Computed values

Task: estimate the r2SCAN+rVV10 result for a Co atom (in C11H10Co2O5; bonded to 4 C, and to 4 Co of the surface) of the adsorbed product of the step CCTBA → CO* + C11H10Co2O5* (CCTBA dissociates at its Co-C bond) on clean Co(0001) surface (surface coverage 1.19 nm⁻²) (remark: the product may have lower forms).
Answer: smallest bonded Co–C distance 1.81 Å, maximum bond distance r_max(Co–C) 1.92 Å, shortest bond length Co-Co (to the surface) 2.33 Å, longest bond length Co-Co (to the surface) 2.79 Å and height above the topmost non-hydrogen atom of the adsorbate-free surface 1.9 Å